## VCoSi (P-62m), on the lattice of MnCoSi
DFT-PBEsol results
density of states within about 0.2 eV of the Fermi level: 1.091 states/eV per atom
spin polarisation near the Fermi level: -1.81 %
largest spin moment on one atom: 0.036 μB

## Sc2FeAl4Ge2 (I4/mmm)
DFT-r2SCAN results
density of states within about 0.2 eV of the Fermi level: 0.410 states/eV per atom
shear modulus (Hill average): 61.40 GPa
Young's modulus (Hill average): 153.4 GPa
elastic constant C11: 182.5 GPa
elastic constant C12: 58.71 GPa
elastic constant C13: 58.15 GPa

## 2H-NbS2 (P63/mmc), +2% uniaxial strain along [11-20]
r2SCAN+rVV10 results
density of states within about 0.2 eV of the Fermi level: 0.900 states/eV per atom

## Co2Ga3 (P-3m1, No. 164)
vdW-DF-cx results
density of states within about 0.2 eV of the Fermi level: 0.831 states/eV per atom

## NbMnGaC (P-6m2, No. 187), in the unit cell of VMnGaC
DFT-r2SCAN results
density of states within about 0.2 eV of the Fermi level: 0.405 states/eV per atom
spin polarisation near the Fermi level: 8.77 %
largest spin moment on one atom: 2.639 μB

## Ti5Se4 (I4/m, No. 87)
GAM results
density of states within about 0.2 eV of the Fermi level: 0.719 states/eV per atom

## Sr2Cu2SiGe3 (Amm2)
HISS results
density of states within about 0.2 eV of the Fermi level: 0.261 states/eV per atom

## hexagonal Cr2N
revTPSS results
density of states within about 0.2 eV of the Fermi level: 1.046 states/eV per atom